Simulation summary

Crystal	Space group	Case	Theory	Remark	Result	measured
CaCu4As2	R-3m	+4.5% shear strain between [0001] and [1-100]	DFT-PBEsol	-	lowest optical phonon at the zone centre (negative if imaginary) 64.95 cm⁻¹	-
Ni3Au2Bi	P-6m2	-	HISS	without LO-TO splitting	top optical phonon 248 cm⁻¹	-
W3Ru	Immm	-	DFT-r2SCAN	-	energy of formation 0.16 eV per atom	-
LaCu5F8	I-4m2	-	DFT-r2SCAN	-	lowest optical phonon at the zone centre (negative if imaginary) -47.43 cm⁻¹	-
K2SnTeO6	R3	-	HSE06+BSE	-	binding energy of the lowest direct exciton 1.035 eV; refractive index at 589 nm with excitons 1.893	-
Zr3Pt2LiZn3	P-62m	on the lattice of Zr3Pt2PdZn3	r2SCAN+SOC	-	computed band gap 0.00 eV	-
BaSn2Te3	P-3m1	-	AM05	-	mean electron mass 0.17 electron masses	-
Sn2GeC5	Pm	-	DFT-r2SCAN	-	lowest optical phonon at the zone centre (negative if imaginary) 42.80 cm⁻¹	-
Li7TaO6	R3	+1.2% uniaxial strain along [0001]	PET-MAD-S 1.6+D3(BJ) (machine-learned potential)	-	energy relative to the unstrained cell 0.620 meV/atom; uniaxial stress, positive in tension 1.875 GPa	-
Sc2AgZn	Cmcm	-	DFT-PBEsol	-	bulk modulus 86 GPa	-
V2B3	Cmcm	-	DFT (LDA)	-	density of states within about 0.2 eV of the Fermi level 0.397 states/eV per atom	-
NaTlSe2	P-6m2	-	WC	-	volume 28.2 Å³ per atom	-
Ti3TeO5	P31m	-	rVV10	-	elastic constant C13 6.06 GPa; elastic constant C33 26.62 GPa; elastic constant C44 2.35 GPa; Poisson's ratio (Hill average) 0.283	-
SrZrP2O8	P-3m1	-	SevenNet-0 (machine-learned potential)	-	lowest optical phonon at the zone centre (negative if imaginary) -37.87 cm⁻¹	-
Zn5S2Se2Te	I-4m2	-	PET-OMat-S (machine-learned potential)	-	lowest optical phonon at the zone centre (negative if imaginary) 47.17 cm⁻¹; mean lattice thermal conductivity at 300 K 8.281 W/(m K); lattice thermal conductivity across the c axis at 300 K 9.749 W/(m K); mean lattice thermal conductivity at 300 K with a single isotope of each element 8.565 W/(m K)	-
Zr3Rh2NiGa3	P-62m	-	DFT-r2SCAN	-	volume 16.5 Å³ per atom	-
CsKRb2Mg4P4	I4mm	+2% biaxial strain in the (100) plane	r2SCAN+D3(BJ)-ATM	-	energy relative to the unstrained cell 4.357 meV/atom; mean in-plane stress, positive in tension 1.249 GPa	-
BaPdO3	P63mc	+2.4% uniaxial strain along [11-20], other dimensions held	DFT-PBEsol	-	energy relative to the unstrained cell 2.927 meV/atom; uniaxial stress, positive in tension 2.541 GPa	-
ordered Mg0.25Cd0.75As2	C222	-	DFT-r2SCAN	-	volume 25.1 Å³ per atom	-
RbSrCO3F	P-6m2	-	M06-SX	-	computed band gap 6.17 eV	-
SrCaPt2Ga	Imm2	-	DFT-r2SCAN	-	lattice constant a 4.244 Å; lattice constant b 5.713 Å; lattice constant c 9.250 Å; density 8.701 g/cm³; mean distance to the nearest neighbour 2.786 Å; shortest distance from Ca to its first shell of neighbours 3.098 Å	-
LaZnAs	P63/mmc	-	r2SCAN+D3(BJ)	-	volume 22.1 Å³ per atom	-
TaNi2In	Fm-3m	-	DFT-PBEsol	-	energy of formation -0.20 eV per atom	-
sinoite (Si2N2O)	-	-	DFT-r2SCAN	-	static permittivity 5.9	static permittivity = 6.1 (ceramic, sintered with lithium oxide additive)